Calculated properties

Task: estimate the SCAN+rVV10 result for the (110) facet of Ti-Mo compound TiMo₃ (#225) (6.6 Å slab) (remark: doubtful: it includes the strain energy of another functional's geometry).
Answer: surface energy σ 3.1 J m-2

Q: What does HSE06 hybrid DFT give for the (001) facet of tungsten molybdenum silicide (WMo₂Si₆) (#69) (6.8 Å slab)?
A: The DOS near EF (about ±0.2 eV) is 0.389 states/eV per atom.

Q: What does GW (G₀W₀@r²SCAN) give for a neutral Br vacancy (1-fold site) in NbOBr3 (P-421m) (40-atom cell)?
A: The theoretical maximum bandgap in the neighbourhood of the Fermi energy is 1.897 eV and the theoretical occupied-unoccupied gap is 1.641 eV.

Task: estimate the HISS result for chromium titanium zirconium nitride (CrTi₂ZrN₄) (#123).
Answer: largest local magnetic moment (spin contribution) 2.663 μ_B